compound & symmetry & lab value & theory & ΔH_f [eV per atom] \\
\hline
monoclinic KN2V & C2/c & - & r2SCAN+rVV10 & -0.8 \\
WFe6Ga2 & P-31m & - & r2SCAN meta-GGA & 0.0 \\
monoclinic B3Gd2LiO10Si & P21 & - & r2SCAN meta-GGA & -3.1 \\
orthorhombic Ag2AsO6Sb & Imma & - & r2SCAN meta-GGA & -1.0 \\
BaLaAlTiO6 & P42/mmc & - & r2SCAN meta-GGA & -3.5 \\
triclinic Be7Cu16Ge7PbSiTe32 & P1 & - & HSEsol & -0.2 \\
permingeatite (Cu3SbSe4) & - & formation enthalpy = -178.6 kJ/mol (298 K, EMF) & r2SCAN+rVV10 & -0.2 \\
triclinic H6N4O13 & P-1 & - & r2SCAN+rVV10 & -0.6 \\
rhombohedral LiO12Rh7 & R3 & - & r2SCAN meta-GGA & -1.0 \\
orthorhombic GaO8Ti3 & Immm & - & r2SCAN meta-GGA & -2.8 \\
NaCaLaWO6 & P21 & - & r2SCAN meta-GGA & -3.0 \\
YCoO3 & P21/m & - & r2SCAN+U & -2.6 \\
monoclinic AgBr24Cl12Sr12Tl11 & Cm & - & r2SCAN+rVV10 & -1.9 \\
hexagonal B2CdO4 & P63 & - & HSE06 hybrid DFT & -2.1 \\
Li2SrCaGa2N4 & P21/c & - & r2SCAN meta-GGA & -0.8 \\
Sr2MnO3I & P4/nmm & - & r2SCAN+rVV10 & -2.6 \\